Simulation summary

EAM (force field) run on Mo3Ag [No. 221] finished: compression modulus = 154 GPa
HSEsol run on HgZn5STe5 [No. 156] finished: computed band gap = 0.59 eV
MACE-MPA-0 (machine-learned potential) run on InAl3C3 [No. 187], -0.75% uniaxial strain along [1-100] finished: strain energy per atom = 0.425 meV/atom, longitudinal stress in uniaxial tension (+) or compression (−) = -1.322 GPa
SevenNet-l3i5 (machine-learned potential) run on VO2, sheet finished: minimum optical phonon frequency ω_min at the Γ point (imaginary modes negative) = 36.57 cm-1
PBE run on ZrSnTe4, sheet finished: average nearest-neighbor distance = 2.927 angstrom, distance between the outermost atomic planes = 3.583 angstrom, lattice parameter a = 3.989 angstrom, unit-cell edge length b = 7.265 angstrom, average distance from the Te site to its 3 nearest neighbors = 2.961 angstrom
rev-vdW-DF2 run on HfSi3C2Ge2 [No. 156], at 6 GPa finished: density of electronic states g(E) within roughly 0.2 eV on either side of the Fermi level = 0.405 states/eV per atom
SevenNet-0 (machine-learned potential) run on Li4CaCdGe2 [No. 166], -1% biaxial strain in the (0001) plane finished: strain energy per atom = 0.820 meV/atom, mean in-plane stress σ_∥ (positive = tensile) = -0.713 GPa
r²SCAN+rVV10 run on SnPtS2Se2 [No. 156] (remark: doubtful: it includes the strain energy of another functional's geometry) finished: formation enthalpy = -0.46 eV/atom
rev-vdW-DF2 run on Ge4SSe3 [No. 6], -1% uniaxial strain along [010] finished: average electron effective mass = 0.25 m₀
PET-MAD-S 1.6 (machine-learned potential) run on MoTaAs3 [No. 12] finished: cell volume per atom = 18.5 Å3/atom
PBE run on MoSSe [P-3m1] (remark: doubtful: it includes the strain energy of another functional's geometry) finished: formation enthalpy = -0.78 eV/atom
PBEsol run on Nb2Se5 [No. 10], at 2 GPa finished: ρ_calc = 5.178 g/cc, average nearest-neighbor distance = 2.473 angstrom, closest interatomic contact involving niobium = 2.441 angstrom
PBEsol run on CrTaO4 [No. 109] finished: cell volume per atom = 10.8 Å3/atom
r2SCAN run on ScGa2AlO6 [No. 146] (remark: doubtful) finished: harmonic mean of the directional hole effective masses = 2.284 m₀
PBE run on WC-type NbN [P-6m2], at 4 GPa finished: density of electronic states g(E) within roughly 0.2 eV on either side of the Fermi level = 0.113 states/eV per atom
PBEsol run on delafossite PdCoO2 [No. 166], +2% biaxial strain in the (0001) plane (remark: doubtful) finished: density of electronic states g(E) within roughly 0.2 eV on either side of the Fermi level = 0.157 states/eV per atom